DFT results

HSE06 ΔSCF on r2SCAN geometries gives Sr on Hf's site next to interstitial Li in monoclinic HfO2 (space group P21/c) (charge -1, atom: Sr with 7 O at 2.28 to 2.51 Å, part of the defect) (remark: such values missed their lab check, which had only other elements) a Sr 3d core-level shift with respect to Sr_Hf in the -2 charge state of 0.31 eV.